First-principles data

| Formula | System | Theory | Remark | Result |
|---|---|---|---|---|
| the reaction SiI2CH3* → SiICH3* + I* on Si-terminated tetragonal MoSi2(112) | - | harmonic transition-state theory on rev-vdW-DF2 | this method missed its lab check on barriers | log₁₀ of the forward rate constant k_f (s⁻¹) at 200 °C 8.3; log₁₀ of the forward rate constant k_f (s⁻¹) at 300 °C 9.0; log₁₀ of the forward rate constant k_f (s⁻¹) at 400 °C 9.5; log10 k_b (s⁻¹ per site, unit coverages) at 300 °C 5.5 |
| V_O near the SiO2/4H-SiC interface, polar (0001) and (000-1) faces | 3.1 Å into the amorphous SiO2 from interface 1, the Si face, (0001), of 4H-SiC against SiO2, at a site bonded to 2 Si | HSE06 | one site in one model; this method missed its lab check | thermodynamic transition level ε(+2/0) relative to the 4H-SiC valence band maximum 0.63 eV; E_C − ε(+2/0) of 4H-SiC 2.50 eV; (+2/0) charge transition level above the a-SiO2 VBM 2.93 eV; E_CBM(a-SiO2) − ε(+2/0) 4.54 eV |
| Ti(NMe2)4 adsorbed on Si(100)-(2×1), with one F on each dimer atom | coverage 0.85 per nm², intact | r2SCAN+rVV10 | partly dissociated, with a bond stretched by over 18%; at best metastable, as a reacted form is lower in r2SCAN+rVV10 | slab deformation energy 2.27 eV; distortion energy of the adsorbate, E_dist,ads 1.46 eV; adsorbate-surface interaction energy relative to the deformed fragments -5.04 eV; nonlocal dispersion contribution to the adsorption energy -0.79 eV |
| amorphous In-Zn-O with In:Zn = 1:5 | Zn atom (bonded to 4 O; 3.80 Å from the defect) at an O vacancy holding one H (charge +1; as H on metal; the missing O was bonded to 4 Zn; nearest metals Zn at 2.0 Å, Zn at 2.1 Å, Zn at 2.2 Å, Zn at 2.6 Å and Zn at 3.6 Å) | r2SCAN | such values missed their lab check; a learned potential made the glass; includes a lasting rearrangement of the glass | nuclear quadrupole coupling constant C_Q of ⁶⁷Zn 15.5 MHz; asymmetry parameter η of the electric field gradient tensor 0.87 |